First-principles data

According to r2SCAN, the N_O–Ba_Hf center in monoclinic HfO2 (defect charge -1, O site with CN = 3, C1 point symmetry) has a nitrogen–oxygen bond distance in the defect center of 1.504 Å and a total spin magnetic moment of 0 μ_B.